LiRhAl2 (Fm-3m, No. 225) by DFT (PBEsol) → density of states within about 0.2 eV of the Fermi energy 0.373 states/eV per atom, mean Fermi speed 8.141 10⁵ m/s, Voigt–Reuss–Hill shear modulus 62.82 GPa, Hill Young's modulus EH 161.8 GPa, elastic tensor component C11 167.2 GPa, elastic tensor component C12 106.7 GPa
SnZrO3 (Pm-3m, No. 221) by PET-OMAD-S (machine-learned potential) → Voigt–Reuss–Hill shear modulus 72.41 GPa, Hill Young's modulus EH 189.3 GPa, elastic tensor component C11 319.1 GPa, elastic tensor component C12 86.12 GPa, elastic tensor component C44 52.14 GPa, ν (Hill average) 0.307
Ge5Si11 (Pm, No. 6), biaxially strained by +2% in the (010) plane, cell otherwise fixed by DFT (PBE) → energy relative to the unstrained structure 9.978 meV atom⁻¹, average in-plane normal stress (+ tensile, − compressive) 3.706 GPa
beta-cristobalite SiO2 (I-42d, No. 122), biaxially strained by +0.5% in the (001) plane by non-SCC DFTB (tight binding) → energy relative to the unstrained structure 0.086 meV atom⁻¹, average in-plane normal stress (+ tensile, − compressive) 0.196 GPa